{"compound": "reaction of MoBr₄ gas with 2 HCOOH gas to form solid molybdenum, 2 CO₂(g) and 4 HBr(g)", "method": "CCSD(T) with measured sublimation enthalpies", "ΔH_rxn(298 K) [eV]": -0.43}
{"compound": "reaction Ru(EtCp)2(g) + 28 N2O(g) → Ru(s) + 14 CO2(g) + 9 H2(g) + 28 N2(g)", "method": "ωB97M(2) with measured sublimation enthalpies", "remark": "the same calculation in ωB97M-V missed its lab check", "ΔH_rxn(298 K) [eV]": -81.47}
{"compound": "the reaction TiCl4(g) + 7/2 [AlI3]2(g) + 13/2 H2(g) → Al3Ti(s) + 4 AlClI2(g) + 13 HI(g)", "method": "ωB97M(2) with measured sublimation enthalpies and rev-vdW-DF2's formation energy of the solid", "remark": "the same calculation in ωB97M-V missed its lab check", "ΔH_rxn(298 K) [eV]": 14.58}
{"compound": "reaction Co(Me-amd)2(g) + Al(N(CH3)2)3(g) → CoAl(s) + 3 CH3NCH2(g) + 2 CH3CN(g) + C2H4(g) + 2 HCN(g) + 9/2 H2(g)", "system": "Me-amd: N,N'-dimethylacetamidinate", "method": "ωB97M(2) with measured sublimation enthalpies and rev-vdW-DF2's formation energy of the solid", "remark": "the same calculation in ωB97M-V missed its lab check", "ΔH_rxn(298 K) [eV]": 6.57}
{"compound": "the reaction 1/2 [NiCl2]2(g) + 3/4 Si2H6(g) → NiSi(s) + 1/2 SiCl4(g) + 9/4 H2(g)", "method": "ωB97M-V with measured sublimation enthalpies and rev-vdW-DF2's formation energy of the solid", "remark": "this method missed its lab check", "ΔH_rxn(298 K) [eV]": -3.49}
{"compound": "reaction Ir(CH2CHCHCH2)Cp(g) + 9 NH3(g) → Ir(s) + 9 HCN(g) + 29/2 H2(g)", "method": "ωB97M-V with measured sublimation enthalpies", "remark": "this method missed its lab check", "ΔH_rxn(298 K) [eV]": 15.00}
{"compound": "the reaction 3 IrCp(CO)2(g) + 5/2 SiH2Cl2(g) → Ir3Si(s) + 3 CpH(g) + 3/2 SiCl2(g) + 6 CO(g) + 2 HCl(g)", "method": "ωB97M-V with measured sublimation enthalpies and rev-vdW-DF2's formation energy of the solid", "remark": "this method missed its lab check", "ΔH_rxn(298 K) [eV]": 4.32}
{"compound": "net deposition reaction TiCl₄ (g) + 4 SiH₂I₂ (g) -> TiSi₂ (s) + 2 SiI₂ (g) + 4 HCl (g) + 4 HI (g)", "method": "CCSD(T) with measured sublimation enthalpies and rev-vdW-DF2's formation energy of the solid", "ΔH_rxn(298 K) [eV]": 7.41}